Calculated properties

HSE06 gives the (Al_Zr–La_Zr) defect complex in monoclinic zirconium oxide in P2_1/c, No. 14 a metastable (1-/2-) level relative to the valence band maximum of 1.50 eV and a metastable (1-/2-) level's depth below the conduction band minimum of 3.71 eV. r2SCAN with HSE06 band edges gives the point defect H_i in monoclinic Cu2TiSe3 in C2/m, No. 12 (in the growth limit that most favours this defect) a formation energy E_f of the defect with charge +1 for a Fermi level at the top of the valence band of 1.16 eV, a formation energy E_f of the defect with charge 0 for a Fermi level at the top of the valence band of 1.84 eV and a formation energy E_f of the defect with charge -1 for a Fermi level at the top of the valence band of 2.59 eV. r2SCAN+rVV10 gives a (101) slab of stannite-type Cu2CdSnTe4 (top layer a half-occupied layer of Cd, then Te, from the bulk band edges) an electron affinity (EA) of 4.64 eV. r²SCAN gives a (001) slab of scheelite-type lanthanum orthoarsenate (top layer 2 O, then LaAs) a shift of the outer O atoms toward the vacuum, relative to the slab midplane of -0.05 Å. r2SCAN with HSE06 band edges predicts that the point defect Bi_Pb in aragonite-type lead(II) carbonate (in the growth limit that most favours this defect) (remark: further charges may be stable) has a formation energy E_f of the defect with charge +1 for a Fermi level at the top of the valence band of -2.41 eV, a formation energy E_f of the defect with charge 0 for a Fermi level at the top of the valence band of 1.01 eV and a formation energy E_f of the defect with charge -1 for a Fermi level at the top of the valence band of 4.97 eV. HSE06 gives Zr on In's site in bixbyite In2O3 in Ia-3 (site 24d at 0.28 0 0.25) a (1+/0) level relative to the valence band maximum of 2.57 eV and a (1+/0) level's depth below the conduction band minimum of 0.03 eV. r²SCAN gives a (0001) slab of trigonal V6C2N in P-31m, No. 162 (top layer a half-occupied layer of N, then 3 V) a scalar surface stress ½ Tr f (positive if tensile) of 1.0 N/m. r2SCAN+rVV10 with HSE06 band edges gives the point defect Si_As in tetragonal BaGe2As2 in P4_2mc, No. 105 a (0/1-) level relative to the valence band maximum of 0.11 eV and a (0/1-) level's depth below the conduction band minimum of 0.59 eV. HSE06 gives a chemically disordered alloy of Sc0.75Y1.25O3 in Ia-3, No. 206 a calculated band gap E_g of 5.78 eV. r²SCAN gives a (001) slab of orthorhombic ErZn2 in Imma, No. 74 (top layer 2 Zn, then Er) a shift of the outer Zn atoms toward the vacuum, relative to the slab midplane of -0.12 Å. HSE06 gives Ga vacancy in β-Ga2O3 in C2/m (site 4i at 0.09 0 0.29) (remark: further charges may be stable) a (0/3-) level relative to the valence band maximum of 1.97 eV and a (0/3-) level's depth below the conduction band minimum of 2.24 eV. r2SCAN with HSE06 band edges predicts that Au vacancy in Au3ScO6 in P-1 (site 1e at 0.5 0.5 0) (remark: further charges may be stable) has a (1+/1-) level relative to the valence band maximum of 1.02 eV, a (1+/1-) level's depth below the conduction band minimum of 1.52 eV, a (1-/3-) level relative to the valence band maximum of 1.53 eV and a (1-/3-) level's depth below the conduction band minimum of 1.01 eV. r2SCAN+rVV10 with HSE06 band edges predicts that the point defect N_i in hexagonal antiperovskite Ba3SbN has a zero-phonon line energy E_ZPL for capture of a hole by the defect with charge -1 of 0.83 eV, a relaxation energy for hole capture in charge state -1 of 0.38 eV, a mean energy of the phonons coupled to hole capture by a centre of charge -1 of 83 meV, a classical nonradiative hole-trapping barrier (defect charge -1 before capture) of 0.13 eV, an emission peak energy for radiative hole capture in charge state -1 of 0.45 eV and an emission FWHM at room temperature for hole capture in charge state -1 of 0.43 eV. r2SCAN with HSE06 band edges predicts that Al on Hf's site in HfZr3O8 in I-42m has a (3+/2+) level relative to the valence band maximum of 0.85 eV, a (3+/2+) level's depth below the conduction band minimum of 4.97 eV, a (2+/1+) level relative to the valence band maximum of 1.01 eV, a (2+/1+) level's depth below the conduction band minimum of 4.82 eV, a (1+/1-) level relative to the valence band maximum of 1.37 eV and a (1+/1-) level's depth below the conduction band minimum of 4.45 eV. r²SCAN predicts that a random alloy of Ni0.25Zn0.75Pt in P4/mmm has a mean separation between nearest-neighbor nickel atoms of 2.78 Å, an average Ni–Zn bond length of 2.79 Å, an average Ni–Pt bond length of 2.64 Å, a mean separation between nearest-neighbor zinc atoms of 2.85 Å and an average Zn–Pt bond length of 2.65 Å. r2SCAN+rVV10 gives a (001) slab of monoclinic Na(CH4ON2)Cl·H2O in C2, No. 5 (top layer H, then O and, on the other side, top layer H2Cl, then N) an average surface energy of 0.29 J/m^2, an offset of occupied surface levels above the VB edge of 0.15 eV, a lowest empty surface level below the bottom of the conduction band of 0.16 eV and a mean surface stress (f_xx + f_yy)/2 (tension positive) of 0.4 N/m. r²SCAN predicts that a (10-10) slab of hexagonal Er2NiAs2 in P6_3/mmc, No. 194 (top layer As (out of Er2As), then 2 Er (out of Er2As) and Ni2As2) has an average surface energy of 1.37 J/m^2 and a mean surface stress (f_xx + f_yy)/2 (tension positive) of 0.8 N/m. HSE06 predicts that the point defect Ba_Cs in monoclinic CsSbPo2 in P2_1/c, No. 14 has a (1+/0) level relative to the valence band maximum of 0.75 eV and a (1+/0) level's depth below the conduction band minimum of 0.00 eV. r2SCAN with HSE06 band edges gives the point defect H_i in tetragonal Ag2HgSiS4 in I-42m, No. 121 (remark: further charges may be stable) a (1+/1-) level relative to the valence band maximum of 1.49 eV and a (1+/1-) level's depth below the conduction band minimum of 0.04 eV. r²SCAN predicts that the (110) surface of CuAl in P21/m (ending in Al over Al and 2 Cu) has an E_vac − E_F of 4.27 eV. r²SCAN predicts that a (101) slab of tetragonal Cu3Al in I4/mmm, No. 139 (top layer Cu, then Cu and Al) has an E_vac − E_F of 4.22 eV. r²SCAN predicts that a (10-12) slab of trigonal KScMo2O8 (potassium scandium double molybdate) in P-3m1, No. 164 (top layer a half-occupied layer of O, then a half-occupied layer of O and MoO2) has an offset of occupied surface levels above the VB edge of 0.40 eV and a scalar surface stress ½ Tr f (positive if tensile) of 0.4 N/m. r2SCAN+rVV10 with HSE06 band edges gives N on Se's site in K2AgAs3Se6 in P21/c (site 4e at 0.22 0.09 0.92) a (0/1-) level relative to the valence band maximum of 0.62 eV and a (0/1-) level's depth below the conduction band minimum of 1.52 eV. r2SCAN with HSE06 band edges gives the point defect Si_i in orthorhombic magnesium silicon nitride in Pna2_1, No. 33 a zero-phonon line energy E_ZPL for capture of a hole by the defect with charge +1 of 3.25 eV, a relaxation energy for hole capture in charge state +1 of 1.64 eV, an emission peak energy for radiative hole capture in charge state +1 of 1.61 eV and an emission FWHM at room temperature for hole capture in charge state +1 of 0.77 eV. HSE06 predicts that the (11-20) surface of Cs3NaMo2O8 in P-3m1 (ending in 2 O over Cs3NaMo2O4, from the bulk band edges) has an ionization energy of 7.71 eV. r²SCAN gives a (100) slab of tetragonal La2Ni4GaP3 in P-4m2, No. 115 (top layer LaNi2P2, then LaNi2GaP) an E_vac − E_F of 3.69 eV. r²SCAN gives the (010) surface of Sm3InS6 in Pnnm (ending in half a plane of In over S) (remark: 4f levels left out) an offset of occupied surface levels above the VB edge of 0.49 eV and a scalar surface stress ½ Tr f (positive if tensile) of -0.7 N/m. r2SCAN+U gives kutnohorite CaMn(CO3)2 a volume per atom of 11.2 Å^3/atom. r²SCAN predicts that a (100) slab of tetragonal GdTl in P4/mmm, No. 123 (top layer Gd, then Tl and, on the other side, top layer Tl, then Gd) has an average surface energy of 1.09 J/m^2 and a mean surface stress (f_xx + f_yy)/2 (tension positive) of 0.4 N/m. r²SCAN predicts that β-germanium(IV) nitride in P6_3/m, No. 176 has a volume per atom of 12.3 Å^3/atom. r2SCAN+rVV10 with HSE06 band edges predicts that the point defect V_O in tetragonal Ba4Bi2O in I4mm, No. 107 (remark: further charges may be stable) has a (2+/1+) level relative to the valence band maximum of 0.04 eV and a (2+/1+) level's depth below the conduction band minimum of 1.03 eV. r2SCAN+U predicts that the (31-2) surface of ZnNi4O5 in C2/m (ending in ZnNi4O5 over ZnNi4O5, from the bulk band edges) has an electron affinity (EA) of 2.23 eV.